First-principles data

| formula | case | functional | remark | Al 2p core-level shift relative to the perfect crystal [eV] |
|---|---|---|---|---|
| sapphire (aluminium oxide) | C in an interstitial position (C_i), charge +4, atom: Al with 5 O at 1.70 to 2.01 Å and 1 C at 2.18 Å, 2.2 Å from the defect | HSE06 ΔSCF on r²SCAN geometries | such values missed their lab check, which had only other elements; metastable, as the same atoms form a lower defect | 2.27 |